compound & system & functional & length of the shortest Nb–F bond [angstrom] & largest niobium–fluorine bond distance [angstrom] & Nb–O distance (terminal oxo) [angstrom] & d(Nb–OH) [angstrom] \\
\hline
[NbOF$_4$(OH)]²⁻ anion in water & octahedral, S = 0 & B3LYP-D4/C-PCM with no outer waters & 1.983 & 2.109 & 1.764 & 1.989 \\